| crystal | symmetry | system | functional | BSE core-exciton binding energy of the first C K-edge peak [eV] | linear dichroism in C K-edge XAS [Mb] |
|---|---|---|---|---|---|
| C$_{2}$Cl$_{4}$F$_{2}$ | Pnma | element: C | BSE on r2SCAN | 4.4 | 18.70 |